Simulation summary

Crystal	Method	Remark	Thermochemical onset at 0 K [eV]
the gas-phase dissociative electron attachment e⁻ + TaOBr → TaO⁻ + Br	CCSD(T)//ωB97X-D3(BJ)	not checked against measurements; a ground state's spin is unsure	2.66